Within BLYP, cubic boron nitride (-2% biaxial strain in the (001) plane) is found to have a hole mass (harmonic mean over directions) of 0.536 m_e, an energy relative to the unstrained cell of 14.21 meV/atom and a mean in-plane stress, positive in tension of -18.64 GPa.